Simulation summary

DFT (r2SCAN) run on oxygen interstitial (O_i) in a-In-Ga-Zn-O with In:Ga:Zn = 5:1:3, charge -2, as an oxide ion, with O bonded to Zn at 1.97 Å, Ga at 1.98 Å, In at 2.13 Å (remark: a learned potential made the glass) finished: highest harmonic frequency from a partial Hessian of the defect atoms only = 528 cm^-1, net charge on that O (Bader partitioning) = -1.30 e
DFT (r2SCAN) run on F occupying the oxygen site in amorphous 1:3:6 In-Ga-Zn oxide, total charge +1, fluoride configuration, first shell of F: 3 In at 2.19, 2.42 and 2.53 Å (remark: a learned potential made the glass) finished: highest harmonic frequency from a partial Hessian of the defect atoms only = 315 cm^-1, net charge on that F (Bader partitioning) = -0.81 e
DFT (r2SCAN) run on oxygen interstitial (O_i) in amorphous In-Ga oxide with In:Ga = 1:1, charge -2, as an oxide ion, with O bonded to Ga at 2.03 Å, In at 2.10 Å, In at 2.12 Å, In at 2.33 Å (remark: a learned potential made the glass) finished: highest harmonic frequency from a partial Hessian of the defect atoms only = 598 cm^-1, net charge on that O (Bader partitioning) = -1.29 e
DFT (r2SCAN) run on N on O's site in amorphous In-Ga-Zn oxide (In:Ga:Zn = 2:1:2), charge -1, as a nitride ion, with N bonded to Zn at 1.87 Å, Ga at 1.94 Å, In at 2.12 Å, In at 2.21 Å (remark: a learned potential made the glass) finished: highest harmonic frequency from a partial Hessian of the defect atoms only = 703 cm^-1, net charge on that N (Bader partitioning) = -1.55 e
DFT (r2SCAN) run on substitutional F on the O site in amorphous In-Zn-O (In:Zn = 2:1), charge -1, as a fluoride ion, with two electrons trapped near it, with F bonded to Zn at 2.02 Å, In at 2.30 Å (remark: a learned potential made the glass; the ion has left its site, so it's more like an interstitial near a neutral vacancy; in a larger cell the conduction band may take its electrons) finished: highest harmonic frequency from a partial Hessian of the defect atoms only = 323 cm^-1, net charge on that F (Bader partitioning) = -0.81 e
DFT (r2SCAN) run on F on O's site in amorphous In-Ga-Zn oxide (In:Ga:Zn = 4:2:3), charge +1, as a fluoride ion, with F bonded to Zn at 2.03 Å, Zn at 2.12 Å, Zn at 2.23 Å, In at 2.47 Å (remark: a learned potential made the glass) finished: highest harmonic frequency from a partial Hessian of the defect atoms only = 302 cm^-1, net charge on that F (Bader partitioning) = -0.80 e
DFT (r2SCAN) run on N on O's site in amorphous In-Zn oxide (In:Zn = 1:3), charge -1, as a nitride ion, with N bonded to Zn at 1.93 Å, Zn at 1.94 Å, Zn at 1.95 Å, In at 2.16 Å (remark: a learned potential made the glass) finished: highest harmonic frequency from a partial Hessian of the defect atoms only = 625 cm^-1, net charge on that N (Bader partitioning) = -1.49 e
DFT (r2SCAN) run on N occupying the oxygen site in amorphous 5:1:6 In-Ga-Zn oxide, charge -1, as a nitride ion, with N bonded to Ga at 1.87 Å, Zn at 1.99 Å, In at 2.08 Å, In at 2.19 Å (remark: a learned potential made the glass) finished: highest harmonic frequency from a partial Hessian of the defect atoms only = 667 cm^-1, net charge on that N (Bader partitioning) = -1.58 e
DFT (r2SCAN) run on F on O's site in amorphous In-Ga-Zn oxide (In:Ga:Zn = 1:1:4), charge -1, as a fluoride ion, with two electrons trapped near it, with F bonded to Ga at 1.91 Å, Zn at 2.23 Å, Ga at 2.27 Å (remark: a learned potential made the glass; in a larger cell the conduction band may take its electrons) finished: highest harmonic frequency from a partial Hessian of the defect atoms only = 413 cm^-1, net charge on that F (Bader partitioning) = -0.80 e
DFT (r2SCAN) run on substitutional F on the O site in amorphous In-Ga-O (In:Ga = 3:1), charge -1, as a fluoride ion, with two electrons trapped near it, with F bonded to In at 2.11 Å, Ga at 2.19 Å, In at 2.39 Å (remark: a learned potential made the glass; in a larger cell the conduction band may take its electrons) finished: highest harmonic frequency from a partial Hessian of the defect atoms only = 400 cm^-1, net charge on that F (Bader partitioning) = -0.81 e
DFT (r2SCAN) run on one extra H2O molecule (intact or dissociated into two OH groups) in low-density a-InGaZnO4 (5.53 g/cm³), charge 0, as two hydroxyls, with O bonded to Ga at 1.97 Å, Zn at 2.01 Å, and O bonded to Ga at 1.90 Å, Ga at 1.91 Å (remark: a learned potential made the glass) finished: highest harmonic frequency from a partial Hessian of the defect atoms only = 3693 cm^-1, avg. Bader charge per atom of that O = -1.27 e
DFT (r2SCAN) run on substitutional N on the O site in amorphous In-Zn-O (In:Zn = 1:5), charge -1, as a nitride ion, with N bonded to Zn at 1.95 Å, Zn at 1.98 Å, Zn at 2.00 Å, In at 2.19 Å (remark: a learned potential made the glass) finished: highest harmonic frequency from a partial Hessian of the defect atoms only = 573 cm^-1, net charge on that N (Bader partitioning) = -1.50 e
DFT (r2SCAN) run on F occupying the oxygen site in amorphous 2:2:1 In-Ga-Zn oxide, charge +1, as a fluoride ion, with F bonded to Ga at 1.94 Å, Zn at 2.27 Å, In at 2.44 Å (remark: a learned potential made the glass) finished: highest harmonic frequency from a partial Hessian of the defect atoms only = 394 cm^-1, net charge on that F (Bader partitioning) = -0.81 e
DFT (r2SCAN) run on interstitial F in amorphous In-Ga-Zn oxide (In:Ga:Zn = 4:1:1), charge -1, as a fluoride ion, with F bonded to Zn at 2.01 Å, Zn at 2.15 Å, In at 2.26 Å (remark: a learned potential made the glass) finished: highest harmonic frequency from a partial Hessian of the defect atoms only = 365 cm^-1, net charge on that F (Bader partitioning) = -0.80 e
DFT (r2SCAN) run on N on O's site in amorphous In-Ga-Zn oxide (In:Ga:Zn = 1:4:1), charge -1, as a nitride ion, with N bonded to Ga at 1.97 Å, Ga at 1.99 Å, Zn at 2.01 Å, In at 2.32 Å (remark: a learned potential made the glass) finished: highest harmonic frequency from a partial Hessian of the defect atoms only = 602 cm^-1, net charge on that N (Bader partitioning) = -1.57 e
DFT (r2SCAN) run on fluorine interstitial (F_i) in amorphous Ga-Zn oxide with Ga:Zn = 2:1, -1 charge state, F as fluoride coordinated to Ga (1.96 Å) and Zn (1.99 Å) (remark: a learned potential made the glass) finished: highest harmonic frequency from a partial Hessian of the defect atoms only = 404 cm^-1, net charge on that F (Bader partitioning) = -0.79 e
DFT (r2SCAN) run on F occupying the oxygen site in amorphous 2:3:1 In-Ga-Zn oxide, charge -1, as a fluoride ion, with two electrons trapped near it, with F bonded to Ga at 1.87 Å, In at 2.10 Å (remark: a learned potential made the glass; in a larger cell the conduction band may take its electrons) finished: highest harmonic frequency from a partial Hessian of the defect atoms only = 494 cm^-1, net charge on that F (Bader partitioning) = -0.78 e
DFT (r2SCAN) run on fluorine interstitial (F_i) in a-In-Ga-Zn-O with In:Ga:Zn = 3:2:1, q = -1, In–F–In bridging fluoride, bond lengths 2.18 and 2.38 Å (remark: a learned potential made the glass) finished: highest harmonic frequency from a partial Hessian of the defect atoms only = 362 cm^-1, net charge on that F (Bader partitioning) = -0.82 e
DFT (r2SCAN) run on fluorine interstitial (F_i) in amorphous Ga-Zn oxide with Ga:Zn = 1:1, q = -1, Zn–F–Zn bridging fluoride, bond lengths 2.03 and 2.05 Å (remark: a learned potential made the glass) finished: highest harmonic frequency from a partial Hessian of the defect atoms only = 334 cm^-1, net charge on that F (Bader partitioning) = -0.80 e
DFT (r2SCAN) run on N occupying the oxygen site in amorphous 2:1:1 In-Ga-Zn oxide, charge -1, as a nitride ion, with N bonded to Ga at 1.84 Å, Ga at 1.87 Å, In at 2.02 Å (remark: a learned potential made the glass) finished: highest harmonic frequency from a partial Hessian of the defect atoms only = 782 cm^-1, net charge on that N (Bader partitioning) = -1.58 e
DFT (r2SCAN) run on substitutional F on the O site in amorphous In-Zn-O (In:Zn = 1:2), charge -1, as a fluoride ion, with two electrons trapped near it, with F bonded to Zn at 1.96 Å, Zn at 2.04 Å, Zn at 2.09 Å (remark: a learned potential made the glass; in a larger cell the conduction band may take its electrons) finished: highest harmonic frequency from a partial Hessian of the defect atoms only = 411 cm^-1, net charge on that F (Bader partitioning) = -0.79 e
DFT (r2SCAN) run on F occupying the oxygen site in amorphous 1:2:1 In-Ga-Zn oxide, charge -1, as a fluoride ion, with two electrons trapped near it, with F bonded to Zn at 2.15 Å, In at 2.17 Å (remark: a learned potential made the glass; the ion has left its site, so it's more like an interstitial near a neutral vacancy) finished: highest harmonic frequency from a partial Hessian of the defect atoms only = 354 cm^-1, net charge on that F (Bader partitioning) = -0.81 e
DFT (r2SCAN) run on oxygen interstitial (O_i) in amorphous In-Zn oxide with In:Zn = 1:1, charge -2, as an oxide ion, with O bonded to Zn at 1.99 Å, In at 2.14 Å, In at 2.33 Å, In at 2.40 Å (remark: a learned potential made the glass) finished: highest harmonic frequency from a partial Hessian of the defect atoms only = 460 cm^-1, net charge on that O (Bader partitioning) = -1.30 e
DFT (r2SCAN) run on fluorine interstitial (F_i) in amorphous In-Ga oxide with In:Ga = 2:1, total charge -1, fluoride configuration, first shell of F: 3 In at 2.21, 2.22 and 2.65 Å (remark: a learned potential made the glass) finished: highest harmonic frequency from a partial Hessian of the defect atoms only = 312 cm^-1, net charge on that F (Bader partitioning) = -0.80 e